Calculated properties

orthorhombic AlAuAg in Amm2
functional: TM
remark: doubtful: it includes the strain energy of another functional's geometry
energy difference ΔE with respect to the Fmm2 ordered configuration: 6.147 meV per atom

monoclinic CdAg2SiSe2Te2 in Cm
functional: sX-LDA
remark: doubtful: it includes the strain energy of another functional's geometry
energy difference ΔE with respect to the Fmm2 ordered configuration: -4.271 meV per atom

orthorhombic ordered Cd0.5Zn0.5Se0.25Te0.75 in Fmm2, C2 site ordering
functional: HSE06
energy difference ΔE with respect to the Fmm2 ordered configuration: -0.081 meV per atom

monoclinic SnCs2BrCl3I2 in Cm
functional: PBE0-1/3
remark: doubtful: it includes the strain energy of another functional's geometry
energy difference ΔE with respect to the Fmm2 ordered configuration: 2.842 meV per atom

Ag2HgSiSe2Te2 in Cm, Cm order with 58% unlike pairs
functional: TM
remark: doubtful: it includes the strain energy of another functional's geometry
energy difference ΔE with respect to the Fmm2 ordered configuration: -5.471 meV per atom

orthorhombic SnHgLi2S2Te2 in Ama2
functional: PBEsol+D3
remark: doubtful: it includes the strain energy of another functional's geometry
energy difference ΔE with respect to the Fmm2 ordered configuration: 90.59 meV per atom

monoclinic ZnAg2SiS2Te2 in C2
functional: PBEsol
energy difference ΔE with respect to the Fmm2 ordered configuration: -5.045 meV per atom

monoclinic ordered MgPt2Al0.5Ga1.5 in C2/c
functional: BEEF-vdW
remark: doubtful: it includes the strain energy of another functional's geometry
energy difference ΔE with respect to the Fmm2 ordered configuration: -0.555 meV per atom

Hf4Ni4BiSb3 in Amm2
functional: HSE06+D3(BJ)
remark: doubtful: it includes the strain energy of another functional's geometry
energy difference ΔE with respect to the Fmm2 ordered configuration: 3.151 meV per atom

monoclinic SnCdCu2S2Se2 in C2
functional: PBEsol
energy difference ΔE with respect to the Fmm2 ordered configuration: 1.845 meV per atom

In3AlP2Sb2 in Amm2
functional: PBEsol
energy difference ΔE with respect to the Fmm2 ordered configuration: 2.272 meV per atom

monoclinic SnCdAg2Se2Te2 in C2
functional: r²SCAN50
remark: doubtful: it includes the strain energy of another functional's geometry
energy difference ΔE with respect to the Fmm2 ordered configuration: -10.81 meV per atom

orthorhombic HgAg2GeO4 in Aem2
functional: vdW-DF-cx
remark: doubtful: it includes the strain energy of another functional's geometry
energy difference ΔE with respect to the Fmm2 ordered configuration: -9.060 meV per atom

orthorhombic TaRbCs2S2Se2 in Ccc2
functional: PBEsol
energy difference ΔE with respect to the Fmm2 ordered configuration: -7.305 meV per atom

monoclinic HgLi2SiS2Se2 in C2
functional: PBE0
remark: doubtful: it includes the strain energy of another functional's geometry
energy difference ΔE with respect to the Fmm2 ordered configuration: -5.601 meV per atom

BaSrMg2Ag2 in Cmcm
functional: LAK
remark: doubtful: it includes the strain energy of another functional's geometry
energy difference ΔE with respect to the Fmm2 ordered configuration: 0.392 meV per atom